Formula	Method	Result
P63/mmc BN(0001) on F-43m BAs(110), fit 3	r²SCAN+rVV10	ideal work of separation (W_sep) 0.294 J m⁻²; shortest interatomic distance across the interface 3.39 Å; potential step due to the interface dipole -0.261 eV
Ni(001)/corundum-structured In2O3(0001)	r²SCAN+rVV10	interfacial separation 1.78 Å